Simulation summary

compound & symmetry & system & theory & remark & result \\
\hline
WSeTe & - & 2D slab, +2.25% uniaxial strain along a shortest lattice vector & PBEsol & - & E$_{strained}$ − E$_{unstrained}$ 5.254 meV/atom; uniaxial stress (tension positive) 2.233 N/m \\
InAlO$_{3}$ & R3c, No. 161 & - & r2SCAN & without LO-TO splitting & top zone-centre optical mode 698 cm-1 \\
NbMoGe$_{2}$Si$_{2}$ & F222, No. 22 & -2.25% uniaxial strain along [100] & LDA & - & volume per atom 14 Å3/atom \\
TaWS4 & - & sheet, +1.5% uniaxial strain in its plane, at right angles to a shortest lattice vector & PBE & - & work function 5.8 eV \\